Computed values

1. ordered Mg0.5Zn0.5O (Pmc21, No. 26), iridium substitutional on zinc (Ir_Zn), ordered alloy: HSE06 distance between Ir and its nearest neighbor O in the 0 charge state 2.07 Å, iridium displacement from the lattice site in the 0 charge state 0.17 Å, distance between Ir and its nearest neighbor O in the -1 charge state 1.93 Å, iridium displacement from the lattice site in the -1 charge state 0.63 Å